Simulation summary

According to DFT (PBEsol), NaLiTe [No. 129] has a formation energy of -0.99 eV per atom. According to DFT (PBEsol), In$_3$La$_2$YGa$_3$ [No. 38] has a formation energy of -0.58 eV per atom.